First-principles data

According to r2SCAN, Ca2ZrRh3 (Cmmm) has a C44 of 38.5 GPa, a C55 of 38.5 GPa and a C66 of 42.1 GPa.
At the r2SCAN level, Sr4Pt2Ag (R-3m) shows a distance between the nearest strontium and platinum atoms of 3.18 angstrom and a distance between the nearest strontium and silver atoms of 3.24 angstrom.
According to r2SCAN+U+rVV10, monoclinic TiPbKCl6 (No. 9) has an average volume per atom of 25.8 Å³/atom.
According to r2SCAN, hexagonal TlGd2 (No. 194) has a per-atom electron population of the occupied Gd(5d) states of 2.1, an EF-referenced center of mass of the occupied Gd 5d partial DOS of -1.35 eV, a per-atom electron population of the occupied Gd(4f) states of 7.0, an EF-referenced center of mass of the occupied Gd 4f partial DOS of -5.60 eV, a per-atom electron population of the occupied Tl(6s) states of 1.3 and an EF-referenced center of mass of the occupied Tl 6s partial DOS of -6.70 eV.
At the r2SCAN level, MnRuRhSb (F-43m) shows a wavelength of the dip in R(λ) of 410 nm and a R_min at the reflectivity dip of 43 %.
According to r2SCAN+U, CaMgMnF6 (P-31c) has an electron band mass of 0.58 m0.
At the r2SCAN level, monoclinic AlAu2Ca2 (No. 15) shows a width of the hyperbolic frequency range of 0.00 eV and an avg. Im ε_inter for λ from 800 to 2500 nm of 39.
According to r2SCAN, CuScSnS3 (Cmcm) has a Sc quadrupolar coupling magnitude of 4.86 MHz, a highest NQR transition frequency for Sc of 1.04 MHz, an electric field gradient (EFG) Vzz at tin nuclei of 4.08 ×10²¹ V/m² and an asymmetry parameter of the electric field gradient at Sn of 0.84.